First-principles data

[Y(H3SiO4)(H2O)7]²⁺ in aqueous solution, dodecahedral, singlet, ligand bound by 1 O, protonated at O ×3; ligand, in any protonation state: silicate
functional: B3LYP-D4/C-PCM with no outer waters
d(Y–O_ligand): 2.194 Å
shortest Y–O_w bond distance: 2.404 Å
longest Y–O(H2O) bond: 2.472 Å